Simulation summary

rev-vdW-DF2//r²SCAN+rVV10 gives HfCl4 adsorbed on a full inhibitor layer of trichloro(propyl)silane (bound by Si(nPr)Cl3 → SiC3H7Cl* + 2 Cl*; 1.3 per nm²), less one molecule per cell, on bare Ru(0001) (1.57 nm² cell) (remark: not checked against measurements) a molecular adsorption energy (negative if bound) of -2.50 eV.

rev-vdW-DF2//r²SCAN+rVV10 predicts that MoO2Cl2 adsorbed on a full inhibitor layer of acetic acid (bound by AcOH + NH2* → C2H3O2* + NH3; 4.3 per nm²) on NH$_{2}$/NH-terminated amorphous Si$_{3}$N$_{4}$ (4.3 NH$_{2}$/nm², 4.3 NH/nm²) (1.16 nm² cell) (remark: not checked against measurements; one patch of a glass that a learned potential made; the slab has a lower form) has a molecular adsorption energy (negative if bound) of -0.78 eV.

r²SCAN+rVV10 gives MoO2Br2 adsorbed on a full inhibitor layer of bis(dimethylamino)dimethylsilane (bound by SiMe2(NMe2)2 + H* → SiC4H12N* + C2H7N; 1.8 per nm²), less one molecule per cell, on OH-terminated amorphous Al$_{2}$O$_{3}$ (7.2 OH nm⁻²) (1.11 nm² cell) (remark: not checked against measurements; includes a rearrangement of the surface; one patch of a glass that a learned potential made; the slab has a lower form) a molecular adsorption energy (negative if bound) of -1.56 eV.

HSE06-D3(BJ)//r²SCAN+rVV10 predicts that (2,4-dimethylpentadienyl)(ethylcyclopentadienyl)ruthenium adsorbed on a full inhibitor layer of acetic acid (bound by AcOH + OH* → C2H3O2* + H2O; 3.4 per nm²), less one molecule per cell, on OH-terminated amorphous SiO$_{2}$ (4.1 OH nm⁻²) (1.45 nm² cell) (remark: not checked against measurements; one patch of a glass that a learned potential made; the slab has a lower form) has a molecular adsorption energy (negative if bound) of -0.86 eV.

optB88-vdW//r²SCAN+rVV10 gives tetrakis(dimethylamido)hafnium adsorbed on a full inhibitor layer of acetic acid (bound by AcOH → C2H3O* + O* + ½ H2; 3.9 per nm²) on clean (110) facet of Mo (1.54 nm² cell) (remark: not checked against measurements) a molecular adsorption energy (negative if bound) of -1.08 eV.

r²SCAN+rVV10 predicts that methoxo(methyl)bis(methylcyclopentadienyl)hafnium adsorbed on a full inhibitor layer of 3-hexyne (bound by hexyne → C6H9* + ½ H2; 3.4 per nm²) on clean (110) facet of W (1.48 nm² cell) (remark: not checked against measurements) has a molecular adsorption energy (negative if bound) of -0.74 eV.

rev-vdW-DF2//r²SCAN+rVV10 gives bis(2,4-dimethylpentadienyl)ruthenium adsorbed on OH-terminated amorphous HfO$_{2}$ (6.7 OH nm⁻²) (1.19 nm² cell) (remark: not checked against measurements; one patch of a glass that a learned potential made) a molecular adsorption energy (negative if bound) of -1.20 eV.

rev-vdW-DF2//r²SCAN+rVV10 gives tetrakis(dimethylamido)zirconium adsorbed on bare Cu(111) (0.88 nm² cell) (remark: this method missed its lab check on desorption; crowded by its periodic images) a molecular adsorption energy (negative if bound) of -1.43 eV.